Task: estimate the GGA-PBEsol result for a V$_{\mathrm{Zr}}$ (q = 0) center (site 1 of 2) in Hf$_{4}$Zr$_{3}$N$_{8}$ in C2/m (30-atom cell).
Answer: DOS near E$_{F}$ (about ±0.4 eV) 0.162 states/eV per atom

Q: What does r2SCAN+D3(BJ) give for CaTi$_{3}$Bi$_{4}$ in Fmmm?
A: The DOS near E$_{F}$ (about ±0.4 eV) is 0.441 states/eV per atom.

Task: estimate the GGA-PBEsol result for Sc substituting for Ti (next to 2 Co, 4 Cu and 8 Ti) in Ti2CoCu in P4mm (1 in 16).
Answer: DOS near E$_{F}$ (about ±0.4 eV) 1.107 states/eV per atom, DOS spin polarization near E$_{F}$ -14.22 %, total spin moment per cell 5.301 Bohr magnetons and largest on-site spin moment 0.699 Bohr magnetons

Q: What does r²SCAN give for a Sn$_{\mathrm{Mg}}$ center in Ba$_{2}$MgPtO$_{6}$ in Fm$\bar{3}$m (1 in 4)?
A: The DOS near E$_{F}$ (about ±0.4 eV) is 0.588 states/eV per atom.

Task: estimate the r²SCAN result for Hf substituting for Zr (site 1 of 2) in Zr3N2 in C2/m (1 in 21).
Answer: DOS near E$_{F}$ (about ±0.4 eV) 0.422 states/eV per atom

Q: What does r²SCAN give for a V$_{\mathrm{Ge}}$ (q = 0) center (next to 3 Ge, 3 Nb, 2 Si and 2 Ti) in TiSiNbGe$_{3}$ in C2 (36-atom cell)?
A: The DOS near E$_{F}$ (about ±0.4 eV) is 0.348 states/eV per atom.

Q: What does LDA give for Nb substituting for Ta (site 2 of 2) in 6R-TaS2 in R3m (1 in 8)?
A: The DOS near E$_{F}$ (about ±0.4 eV) is 0.538 states/eV per atom.

Q: What does r2SCAN+rVV10 give for Ti4Fe5Al in P4/mmm?
A: The DOS near E$_{F}$ (about ±0.4 eV) is 0.484 states/eV per atom.

Task: estimate the N12 result for a V$_{\mathrm{Ni}}$ (q = 0) center (site 2 of 3) in PdNi$_{3}$N in C2/m (30-atom cell).
Answer: DOS near E$_{F}$ (about ±0.4 eV) 1.191 states/eV per atom

Task: estimate the PBEsol+D3(BJ) result for Sr4MgIn3 in R-3m.
Answer: DOS near E$_{F}$ (about ±0.4 eV) 0.640 states/eV per atom

Task: estimate the rVV10 result for HfSnS$_{2}$Te$_{2}$ in P3m1.
Answer: DOS near E$_{F}$ (about ±0.4 eV) 0.347 states/eV per atom

Task: estimate the r2SCAN+D3(BJ) result for WReS$_{2}$Te$_{2}$ in Cm.
Answer: DOS near E$_{F}$ (about ±0.4 eV) 0.184 states/eV per atom

Q: What does LDA give for an Ag$_{\mathrm{Cu}}$ center in CuAl$_{7}$ in Fm$\bar{3}$m (25% Ag) (remark: doubtful: the k-mesh, or the interpolation on it, may be too coarse)?
A: The DOS near E$_{F}$ (about ±0.4 eV) is 0.357 states/eV per atom.

Q: What does GGA-PBEsol give for a Zr$_{\mathrm{Sc}}$ center in ScAg$_{3}$Zn$_{2}$ in P6$_{3}$/mmc (1 in 6)?
A: The DOS near E$_{F}$ (about ±0.4 eV) is 0.513 states/eV per atom.

Task: estimate the SCAN+rVV10 result for TiAl$_{7}$ in C2/m.
Answer: DOS near E$_{F}$ (about ±0.4 eV) 0.468 states/eV per atom

Q: What does GGA-PBEsol give for Ta3Sn in Pm-3n?
A: The DOS near E$_{F}$ (about ±0.4 eV) is 0.986 states/eV per atom.

Q: What does SG4 give for a neutral Ni-on-As antisite (4-fold site) in Y2Ni4GeAs3 in P-4m2 (30-atom cell)?
A: The DOS near E$_{F}$ (about ±0.4 eV) is 0.559 states/eV per atom.

Q: What does HSE06 give for W2TiVO8 in P2/m (remark: not the ground state)?
A: The DOS near E$_{F}$ (about ±0.4 eV) is 0.190 states/eV per atom, the DOS spin polarization near E$_{F}$ is 56.16 % and the largest on-site spin moment is 1.798 Bohr magnetons.

Q: What does GGA-PBEsol give for a Li$_{\mathrm{Cu}}$ center in Pt$_{4}$Cu$_{2}$Al$_{9}$ in P$\bar{1}$ (1 in 4)?
A: The DOS near E$_{F}$ (about ±0.4 eV) is 0.226 states/eV per atom.

Task: estimate the LDA result for Ni$_{3}$CuAl$_{4}$ in Im$\bar{3}$m.
Answer: DOS near E$_{F}$ (about ±0.4 eV) 0.344 states/eV per atom

Task: estimate the r2SCAN+SOC result for a W$_{\mathrm{Ta}}$ center (site 2 of 2) in TaSi$_{2}$C$_{3}$ in Cm (1 in 6).
Answer: DOS near E$_{F}$ (about ±0.4 eV) 0.231 states/eV per atom

Q: What does rev-vdW-DF2 give for a neutral B vacancy (site 3 of 3) in Mo2Ir3B5 in Imm2 (50-atom cell)?
A: The DOS near E$_{F}$ (about ±0.4 eV) is 0.366 states/eV per atom.

Task: estimate the SOGGA11 result for Sc$_{3}$In$_{2}$Te$_{6}$ in C2/m.
Answer: DOS near E$_{F}$ (about ±0.4 eV) 0.255 states/eV per atom

Task: estimate the HSE06 result for Ta$_{4}$C$_{2}$SiGe in P$\bar{6}$m2.
Answer: DOS near E$_{F}$ (about ±0.4 eV) 0.271 states/eV per atom